DFT results

Formula  Symmetry  System  Functional  Average volume per atom [Å^3/atom]
KNa2AsO4  I-42m  -  rMS-RPBEl  16.5
intermetallic Ta2Nb7  C2/m  at 8 gigapascals  PET-OMAD-S (machine-learned potential)  16.7
intermetallic Nb12MoW3  I4/mmm  -1% equibiaxial strain in (001)  r2SCAN  17.1
indium gallium aluminum phosphide (InGaAl5P7)  R3m  -1% equibiaxial strain in (0001)  revPBE0  21.1